GdTl₃S₃ (space group P2₁/m); DFT-HSE06; calculated least direct gap: 1.86 eV; calculated band gap with spin-orbit coupling: 1.47 eV
V₂CaBa₂O₈ (space group R3̄m); DFT-r2SCAN; hole mass (in the ab plane): 4.3 m_e; hole mass (along c): 3.4 m_e
HfTe₆Cl₆ (space group Pbcm); r2SCAN+rVV10; mean Bader basin volume (Hf): 11.5 Å³; mean Bader basin volume (Te): 33.5 Å³; mean Bader basin volume (Cl): 30.1 Å³
Al₂PdZr₆ (space group P6̄2m); DFT-r2SCAN; interband ε2 (3 eV): 13; interband ε2 (5 eV): 8.1